DFT results

[MS2] Ti3AlCo4 in Im-3m (remark: doubtful: it includes the strain energy of another functional's geometry): energy of mixing from TiCo and AlCo in the Pm-3m structure = -22.88 meV/atom
[PET-MAD-S 1.6 (machine-learned potential)] Cu2ZnSiS2Te2 in C2, No. 5, (001) biaxial strain, ε = -0.75% (remark: without LO-TO splitting): top optical phonon = 450 cm-1